Simulation summary

A Ga atom (bonded to 4 O; 3.82 Å from the defect) at an O vacancy (charge +2; the missing O was bonded to 3 In; nearest metals In at 2.3 Å, In at 2.6 Å, In at 2.7 Å, Ga at 2.8 Å and Ga at 3.1 Å) in amorphous InGaZnO4 (cooled at 3 K/ps) was studied in r2SCAN meta-GGA (remark: not checked against measurements; a learned potential made the glass; without the cell's charged background, about 0.2 eV higher per unit of positive charge; with the core hole its sign may differ), where its Ga 1s binding energy shift without final-state effects, relative to the Ga average in the defect-free film equals 0.22 eV and its Ga 1s BE shift (initial state only, same atom, defective minus pristine) equals 0.06 eV.

Within r2SCAN meta-GGA, a Ga atom (bonded to 4 O; to 5 O without the defect; 2.28 Å from the defect) at an O vacancy holding one H (charge +1; as H on metal; the missing O was bonded to 3 Ga; nearest metals Ga at 1.8 Å, Ga at 2.0 Å, Ga at 2.3 Å, Ga at 3.1 Å and Ga at 3.2 Å) in amorphous Ga2O3 (remark: not checked against measurements; a learned potential made the glass; without the cell's charged background, about 0.2 eV higher per unit of positive charge; with the core hole its sign may differ) is found to have a Ga 1s binding energy shift without final-state effects, relative to the Ga average in the defect-free film of 0.30 eV and a Ga 1s BE shift (initial state only, same atom, defective minus pristine) of 0.09 eV.